Calculated properties

amorphous Si3N4 with surface densities of 4.3 NH2 and 4.3 NH per nm², reaction N-H* + MoCl5 → N-MoCl4* + HCl at a full inhibitor layer of pinacolborane (bound by HBpin + H* → BC6H12O2* + H2; 1.7 per nm²), less one molecule per cell,, in-plane cell area 1.16 nm², pressure of the gas 10 Pa; transition-state theory on rev-vdW-DF2//r²SCAN+rVV10 (remark: not checked against measurements; its edge-sharing tetrahedra may be unusually reactive; one patch of a glass that a learned potential made; the slab has a lower form; with estimated vibrations); log10 of the net rate per site in s⁻¹ at 250 °C, for this reaction in the absence of competing ones 4.1; log10 of the net rate per site in s⁻¹ at 400 °C, for this reaction in the absence of competing ones 3.3; log10 of the net rate per site in s⁻¹ at 550 °C, for this reaction in the absence of competing ones 2.3
Ir (space group Fm-3m, cubic), nitrogen interstitial at the 60-degree dislocation with a 1/2⟨110⟩ Burgers vector, slip vector 1/2⟨110⟩ on (111), line sense along ⟨110⟩, one defect per 8.1 Å of dislocation length; r²SCAN on PBEsol geometries (remark: this method missed its lab check in other metals); segregation energy to the dislocation, sign chosen so that positive means attraction 1.72 eV